Computed values

antipolar orthorhombic (Pbca) Hf0.5Zr0.5O2 with Sr on 3.12% of the cation sites and compensating vacancies on 1.56% of the O sites, clamped to the polar phase's (001) plane at +2% biaxial strain, in its own lowest orientation, one quasi-random Zr16Hf15SrO63 cell by HSE06 on r2SCAN+rVV10 geometries (remark: not checked against measurements) → energy relative to the polar orthorhombic Pca2_1 film -19.7 meV per formula unit